An In atom (bonded to 6 O; 3.57 Å from the defect) at an O vacancy holding one H (charge -1; as H on metal; the missing O was bonded to 1 In, 1 Ga and 1 Zn; nearest metals In at 1.7 Å, Ga at 1.8 Å, Ga at 2.7 Å, Ga at 3.1 Å and In at 3.7 Å) in amorphous In-Ga-Zn oxide (In:Ga:Zn = 3:2:1) was studied in r²SCAN (remark: not checked against measurements; a learned potential made the glass; metals trap two of the electrons, and in HSE06 such forms are almost never as stable as charge +1; includes a lasting rearrangement of the glass; without the cell's charged background, about 0.2 eV higher per unit of positive charge; with the core hole its sign may differ), where its initial-state In 1s binding energy relative to the average for indium in the defect-free film equals 0.07 eV and its initial-state indium 1s core-electron binding energy minus that of the same atom without the defect equals 0.06 eV.
Within HSE06 on r2SCAN geometries, an O atom (bonded to 2 In and 2 Ga; 3.47 Å from the defect) at an O vacancy with one H 3.9 Å away (charge -1; as H on metal; the missing O was bonded to 1 In, 2 Ga and 1 Zn; the metals nearest to the vacant site are Ga at 1.8 Å, In at 2.0 Å, In at 2.2 Å, Zn at 2.5 Å and In at 3.2 Å) in non-crystalline In–Ga–Zn oxide with [In]:[Ga]:[Zn] = 1:2:1 (remark: such values missed their lab check; a learned potential made the glass; the structure isn't a minimum in HSE06; metals trap two of the electrons, and in HSE06 such forms are almost never as stable as charge +1; the sign means little, as η is near 1) is found to have a ¹⁷O C_Q of 2.92 MHz.
Within PBEsol, Cu diffusion along the coincidence interface of Ir(111) with Ti-terminated TiN(111) (matched at 16:13 surface cells, rotated by 13.9°, TiN strained by 0.8% and 0.8%) (remark: the same calculation in r2SCAN missed its lab check; an idealized interface; metastable, as the host can rebuild around the defect) is found to have a ΔE(Cu_Ir–V_Ir) vs. the lowest-energy Cu configuration there of 1.41 eV.
An S atom (bonded to 2 H, and to Hf of the surface; donating 2 H bonds to O) of intact adsorbed H2S on hydroxylated monoclinic HfO$_2$ (001) facet with 7.6 μ-OH groups per nm² (at a coverage of 0.95/nm²) was studied in r2SCAN+rVV10, where its shortest S–H bond length equals 1.35 Å, its longest S-H bond distance equals 1.36 Å, its interatomic distance of the S-Hf bond (adsorbate to substrate) equals 2.87 Å, its minimum hydrogen–acceptor distance in hydrogen bonds donated to oxygen equals 2.07 Å and its height h above the top non-H atom of the adsorbate-free slab equals 1.5 Å.
Within B3LYP-D4/C-PCM, the earliest intermediate in the cleavage of the Si-O bond joining Si(OSiH$_3$)(OH)$_2$ to OH (a SiO$_2$ cluster model) by aqueous HF$_2$⁻ accompanied by NH$_4$⁺ (3 further explicit waters, etchant at 1 mol/L, its parts already together, associative path; at this point: adduct) is found to have a length of the Si–O bond to the leaving group of 1.691 Å, a new Si–F bond length of 1.765 Å and an angle subtended at the central atom by the added group and the leaving group of 89 °.
hexagonal 2H-WSe$_2$ (P63/mmc) with Se sites 1% occupied by Cl (3.2×10²⁰ dopants/cm³) (layered bulk, periodic dopants (q = 0), undoped r2SCAN+rVV10 cell, w/o SOC) was studied in r2SCAN on r2SCAN+rVV10 geometries (remark: not checked against measurements), where its E$_F$ − E$_C$ (rigid-band approximation, undoped host at the same electron concentration) equals 0.100 eV and its DOS(E$_F$) of the pristine host under equivalent rigid-band electron doping equals 5.1e+21 per eV per cm³.
the reaction NiCp2(g) + 3 Al(N(CH3)2)3(g) → NiAl3(s) + 9 CH3NCH2(g) + 5 C2H2(g) + 9/2 H2(g) was studied in r2SCAN+rVV10//rev-vdW-DF2 (remark: this method missed its lab check, putting depositions too far uphill), where its reaction energy without zero-point or thermal corrections equals 23.11 eV, its reaction Gibbs energy at 200 °C with all gaseous species at partial pressures of 1 bar equals 10.38 eV, its reaction Gibbs energy at 300 °C with all gaseous species at partial pressures of 1 bar equals 8.14 eV and its reaction Gibbs energy at 400 °C with all gaseous species at partial pressures of 1 bar equals 5.89 eV.
Within r2SCAN+rVV10, a surface Al atom (bonded to 3 O, and to Cl of the adsorbate; 0.1 Å below the adsorbate-free surface's top heavy atom) beside reacted SiMe3Cl (split into C3H9Si (on O) and Cl (on Al)) on bare a-Al$_2$O$_3$ (at a coverage of 0.90/nm²) (remark: one small patch, and a learned potential made the glass; other products may be lower) is found to have a shortest Al–O bond length of 1.72 Å, a longest Al-O bond distance of 1.83 Å and a length of the Al-Cl bond to the adsorbed species of 2.14 Å.